DFT results

crystal & symmetry & theory & result \\
\hline
olivine lithium cobalt(II) phosphate & - & r2SCAN+U & electron effective mass mn* (density of states) 15 m₀; effective DOS Nc (T = 300 K) 1.5e+21 cm^-3; energy difference from the first conduction band to the next with the same spin 0.00 eV; mh* 3.8 m₀; hole density-of-states effective mass 4.5 m₀; valence-band effective DOS at 300 K 2.4e+20 cm^-3 \\
CuSnF6 (copper tin fluoride) & P-1 & r²SCAN & electron effective mass mn* (density of states) 40 m₀; effective DOS Nc (T = 300 K) 6.4e+21 cm^-3; energy difference from the first conduction band to the next with the same spin 1.74 eV; mh* 14 m₀; hole density-of-states effective mass 9.7 m₀; valence-band effective DOS at 300 K 7.6e+20 cm^-3 \\
Ag2Br2ClNa & Cmc21 & r2SCAN+rVV10 & electron effective mass mn* (density of states) 0.34 m₀; effective DOS Nc (T = 300 K) 5e+18 cm^-3; gap to the next-higher conduction band 1.92 eV; mh* 2.9 m₀; hole density-of-states effective mass 4.8 m₀; valence-band effective DOS at 300 K 2.6e+20 cm^-3 \\
Rb2Li2ZrSe4 (rubidium lithium zirconium selenide) & C2/m & r2SCAN+rVV10 & electron effective mass mn* (density of states) 1.4 m₀; effective DOS Nc (T = 300 K) 4.3e+19 cm^-3; gap to the next-higher conduction band 1.14 eV; mh* 0.75 m₀; hole density-of-states effective mass 1.8 m₀; valence-band effective DOS at 300 K 6.1e+19 cm^-3 \\
B2BaBe2F2O6Zn & P-3 & r²SCAN & electron effective mass mn* (density of states) 0.60 m₀; effective DOS Nc (T = 300 K) 1.2e+19 cm^-3; gap to the next-higher conduction band 1.11 eV; mh* 2.9 m₀; hole density-of-states effective mass 9.3 m₀; valence-band effective DOS at 300 K 7.1e+20 cm^-3 \\
Pb2CeMnO6 (lead cerium manganese oxide) & C2/m & r2SCAN+U & electron effective mass mn* (density of states) 24 m₀; effective DOS Nc (T = 300 K) 2.9e+21 cm^-3; energy difference from the first conduction band to the next with the same spin 0.00 eV; mh* 0.79 m₀; hole density-of-states effective mass 1.5 m₀; valence-band effective DOS at 300 K 4.5e+19 cm^-3 \\
C2NaO6Tm & C2/c & r²SCAN & electron effective mass mn* (density of states) 1.1 m₀; effective DOS Nc (T = 300 K) 3e+19 cm^-3; gap to the next-higher conduction band 0.82 eV; mh* 2.6 m₀; hole density-of-states effective mass 4.1 m₀; valence-band effective DOS at 300 K 2.1e+20 cm^-3 \\
RbCeBr5 (rubidium cerium bromide) & C2/c & r2SCAN+rVV10 & electron effective mass mn* (density of states) 46 m₀; effective DOS Nc (T = 300 K) 7.9e+21 cm^-3; gap to the next-higher conduction band 0.00 eV; mh* 5.1 m₀; hole density-of-states effective mass 9.2 m₀; valence-band effective DOS at 300 K 7e+20 cm^-3 \\
K2RaBr6 (potassium radium bromide) & P-1 & r2SCAN+rVV10 & electron effective mass mn* (density of states) 7.8 m₀; effective DOS Nc (T = 300 K) 5.4e+20 cm^-3; gap to the next-higher conduction band 2.39 eV; mh* 4.2 m₀; hole density-of-states effective mass 7.2 m₀; valence-band effective DOS at 300 K 4.8e+20 cm^-3 \\
ClF2NaSn & P21/m & r²SCAN & electron effective mass mn* (density of states) 1.6 m₀; effective DOS Nc (T = 300 K) 5.1e+19 cm^-3; gap to the next-higher conduction band 0.40 eV; mh* 1.8 m₀; hole density-of-states effective mass 3.3 m₀; valence-band effective DOS at 300 K 1.5e+20 cm^-3 \\
C16H12F2N2O & P-1 & r2SCAN+rVV10 & electron effective mass mn* (density of states) 6.4 m₀; effective DOS Nc (T = 300 K) 4e+20 cm^-3; gap to the next-higher conduction band 0.16 eV; mh* 9.7 m₀; hole density-of-states effective mass 8.2 m₀; valence-band effective DOS at 300 K 5.9e+20 cm^-3 \\
Ca6OSi2 & P21/c & r²SCAN & electron effective mass mn* (density of states) 0.54 m₀; effective DOS Nc (T = 300 K) 1e+19 cm^-3; gap to the next-higher conduction band 0.00 eV; mh* 2.7 m₀; hole density-of-states effective mass 3.0 m₀; valence-band effective DOS at 300 K 1.3e+20 cm^-3 \\
CaO9P3Rb & P-6c2 & r²SCAN & electron effective mass mn* (density of states) 0.54 m₀; effective DOS Nc (T = 300 K) 9.9e+18 cm^-3; gap to the next-higher conduction band 1.10 eV; mh* 4.6 m₀; hole density-of-states effective mass 9.1 m₀; valence-band effective DOS at 300 K 6.9e+20 cm^-3 \\
hafnium(IV) oxide (HfO2) & C2/m & r²SCAN & electron effective mass mn* (density of states) 3.3 m₀; effective DOS Nc (T = 300 K) 1.5e+20 cm^-3; gap to the next-higher conduction band 0.26 eV; mh* 6.4 m₀; hole density-of-states effective mass 11 m₀; valence-band effective DOS at 300 K 9.2e+20 cm^-3 \\
B2Mg3Mn3O10 & P1 & r2SCAN+U & electron effective mass mn* (density of states) 4.9 m₀; effective DOS Nc (T = 300 K) 2.8e+20 cm^-3; energy difference from the first conduction band to the next with the same spin 0.20 eV; energy offset to the CBM of the other spin channel 0.00 eV; mh* 5.6 m₀; hole density-of-states effective mass 5.2 m₀ \\
Li2NpZrO6 & R3 & r²SCAN & electron effective mass mn* (density of states) 8.2 m₀; effective DOS Nc (T = 300 K) 5.9e+20 cm^-3; energy difference from the first conduction band to the next with the same spin 0.00 eV; hole density-of-states effective mass 32 m₀; valence-band effective DOS at 300 K 4.6e+21 cm^-3; energy offset ΔE to the next same-spin valence band 0.57 eV \\
Fe15Ge8O36 & P-1 & r2SCAN+U & electron effective mass mn* (density of states) 15 m₀; effective DOS Nc (T = 300 K) 1.4e+21 cm^-3; energy difference from the first conduction band to the next with the same spin 0.02 eV; hole density-of-states effective mass 10 m₀; valence-band effective DOS at 300 K 8.5e+20 cm^-3; energy offset ΔE to the next same-spin valence band 0.09 eV \\
CsBiO2 (cesium bismuth oxide) & C2/c & r²SCAN & electron effective mass mn* (density of states) 1.7 m₀; effective DOS Nc (T = 300 K) 5.4e+19 cm^-3; gap to the next-higher conduction band 0.70 eV; mh* 2.9 m₀; hole density-of-states effective mass 4.2 m₀; valence-band effective DOS at 300 K 2.2e+20 cm^-3 \\
C17H23NO4 & P1 & r2SCAN+rVV10 & electron effective mass mn* (density of states) 3.0 m₀; effective DOS Nc (T = 300 K) 1.3e+20 cm^-3; gap to the next-higher conduction band 0.34 eV; mh* 31 m₀; hole density-of-states effective mass 17 m₀; valence-band effective DOS at 300 K 1.8e+21 cm^-3 \\
C15H18ClNO4S & P21 & r2SCAN+rVV10 & electron effective mass mn* (density of states) 7.5 m₀; effective DOS Nc (T = 300 K) 5.1e+20 cm^-3; gap to the next-higher conduction band 0.00 eV; mh* 9.8 m₀; hole density-of-states effective mass 8.1 m₀; valence-band effective DOS at 300 K 5.8e+20 cm^-3 \\
Cs2NbO4H & Cmc21 & r²SCAN & electron effective mass mn* (density of states) 0.57 m₀; effective DOS Nc (T = 300 K) 1.1e+19 cm^-3; gap to the next-higher conduction band 0.70 eV; mh* 15 m₀; hole density-of-states effective mass 14 m₀; valence-band effective DOS at 300 K 1.3e+21 cm^-3 \\
dimagnesium silicate (Mg2SiO4) & I-42d & r²SCAN & electron effective mass mn* (density of states) 0.42 m₀; effective DOS Nc (T = 300 K) 6.7e+18 cm^-3; gap to the next-higher conduction band 3.21 eV; mh* 5.5 m₀; hole density-of-states effective mass 14 m₀; valence-band effective DOS at 300 K 1.3e+21 cm^-3 \\
RbAgYCl5 (rubidium silver yttrium chloride) & C2/c & r2SCAN+rVV10 & electron effective mass mn* (density of states) 0.70 m₀; effective DOS Nc (T = 300 K) 1.5e+19 cm^-3; gap to the next-higher conduction band 0.37 eV; mh* 3.4 m₀; hole density-of-states effective mass 2.7 m₀; valence-band effective DOS at 300 K 1.1e+20 cm^-3 \\
Au2GeNiO4 & P2/m & r2SCAN+U & electron effective mass mn* (density of states) 0.57 m₀; effective DOS Nc (T = 300 K) 1.1e+19 cm^-3; energy difference from the first conduction band to the next with the same spin 1.37 eV; mh* 0.64 m₀; hole density-of-states effective mass 0.89 m₀; valence-band effective DOS at 300 K 2.1e+19 cm^-3 \\